Computed values

Formula & Space group & Case & Functional & Result \\
\hline
(101)-oriented orthorhombic TlAgZn2As2Se4S2 surface & I222 & - & r2SCAN & surface energy γ 0.34 J m⁻² \\
tetragonal Mn2FeAg2 & P4/nmm & - & r2SCAN & formation energy 0.07 eV atom⁻¹ \\
(10-10)-oriented hexagonal TiWC2 surface & P63/mmc & - & r2SCAN & workfunction 4.16 eV \\
tetragonal CuHg2AlTe4 & I-4 & - & HSE06 & formation energy -0.40 eV atom⁻¹ \\
orthorhombic MgAl3SiP5 & C2221 & - & r²SCAN+rVV10 & formation energy -0.63 eV atom⁻¹ \\
monoclinic In2Te3Se2 & Cc & - & r2SCAN & average volume per atom 34.4 Å^3/atom \\
orthorhombic MoGaAl4 & C2221 & - & r2SCAN & net magnetic moment μ 0.00 μB per atom \\
hexagonal Be3Ta2N4 & P-6m2 & - & r2SCAN & net magnetic moment μ 0.00 μB per atom \\
Ge4TeO11 & P-1 & - & HSE06 & calculated band gap 2.94 eV \\
rhombohedral NaLaFe6Pd2Sb24 & R-3 & temperature: 300 & r2SCAN & c-axis lattice thermal conductivity at 300 K from the Boltzmann transport equation with r2SCAN 3.58 W/m-K \\
PbCeN & P4/nmm & - & r2SCAN & average volume per atom 22.6 Å^3/atom \\
rhombohedral SrTi2SnO6 & R3m & - & r²SCAN with the gap of HSE06, with independent particles & k_film(532 nm) 0.00; index of refraction of the film at 532 nm 2.54 \\